{"compound": "Si at the Σ5 (210)[001] symmetric tilt grain boundary in bcc W", "system": "substituting for W, 1.11 solute atoms per nm²", "method": "PBEsol + Landauer transport", "remark": "the same calculation in r2SCAN missed its lab check on pure metals' clean boundaries; the functionals differ widely on the added resistance; may not be converged", "ΔRA relative to the clean boundary [fΩ m²]": 0.020, "specific resistance [fΩ m²]": 1.35, "mean probability of electron backscattering at the interface [%]": 55.8, "areal Landauer conductance [×10¹⁵ S/m²]": 0.4129}
{"compound": "W at the symmetric Σ9 (221)[1-10] tilt GB in Ir (fcc)", "system": "on Ir sites, solute coverage 1.13 atoms/nm²", "method": "r2SCAN + Landauer transport", "remark": "this method missed its lab check on pure metals' clean boundaries; may not be converged", "ΔRA relative to the clean boundary [fΩ m²]": 0.052, "specific resistance [fΩ m²]": 0.686, "mean probability of electron backscattering at the interface [%]": 57.3, "areal Landauer conductance [×10¹⁵ S/m²]": 0.8350}